DFT results

GaAl4BP6 (Cm), +3% uniaxial strain along [010]
functional: MACE-MPA-0 (machine-learned potential)
energy relative to the unstrained structure: 5.806 meV per atom
longitudinal stress in uniaxial tension (+) or compression (−): 3.143 GPa